{"formula": "radium palladium oxide RaPdO3", "sg": "No. 186", "xc": "DFT (LDA)", "remark": "doubtful: it includes the strain energy of another functional's geometry", "heat of formation [eV/atom]": -1.8}
{"formula": "VTiSiC3", "sg": "No. 156", "xc": "MACE-MPA-0 (machine-learned potential)", "heat of formation [eV/atom]": -0.1}
{"formula": "Ga2GeO5", "sg": "No. 63", "xc": "MACE-MPA-0 (machine-learned potential)", "heat of formation [eV/atom]": -1.9}
{"formula": "MgZn3Se2STe", "sg": "No. 8", "xc": "PBEsol+D3", "remark": "doubtful: it includes the strain energy of another functional's geometry", "heat of formation [eV/atom]": -0.7}
{"formula": "Rh-Cu compound RhCu7", "sg": "No. 225", "xc": "DFT-r2SCAN", "heat of formation [eV/atom]": 0.0}
{"formula": "Li3ClIBr", "sg": "Cc", "xc": "DFT-r2SCAN", "heat of formation [eV/atom]": -1.8}
{"formula": "Y-La-Ga compound YLa2Ga3", "sg": "No. 123", "xc": "MACE-MPA-0 (machine-learned potential)", "heat of formation [eV/atom]": -0.6}
{"formula": "Ta3NbAsN3", "sg": "No. 8", "xc": "r2SCAN+SOC", "remark": "doubtful: it includes the strain energy of another functional's geometry", "heat of formation [eV/atom]": -0.8}
{"formula": "aluminum selenide AlSe", "sg": "No. 225", "xc": "r2SCAN+SOC", "remark": "doubtful: it includes the strain energy of another functional's geometry", "heat of formation [eV/atom]": -0.4}
{"formula": "Cu2CdSiS2Se2", "sg": "No. 42", "xc": "DFT (LDA)", "heat of formation [eV/atom]": -0.5}
{"formula": "Pb2CdS2Se", "sg": "No. 164", "xc": "DFT-PBEsol", "heat of formation [eV/atom]": -0.5}
{"formula": "Zr4Si3GeTe2Se2", "sg": "Fmm2", "xc": "DFT-HSE06", "heat of formation [eV/atom]": -1.1}
{"formula": "manganese cadmium zinc oxide Mn2CdZnO4", "sg": "No. 121", "xc": "DFT-r2SCAN", "remark": "not the ground state", "heat of formation [eV/atom]": -1.6}
{"formula": "nickel boride NiB4", "sg": "No. 166", "xc": "DFT-HSE06", "heat of formation [eV/atom]": 0.0}
{"formula": "CaAgZnSi2", "sg": "I-4m2", "xc": "PET-OMat-S (machine-learned potential)", "heat of formation [eV/atom]": -0.3}
{"formula": "SrCaZnAs2", "sg": "Cmc21", "xc": "r2SCAN+D3(BJ)-ATM", "heat of formation [eV/atom]": -1.2}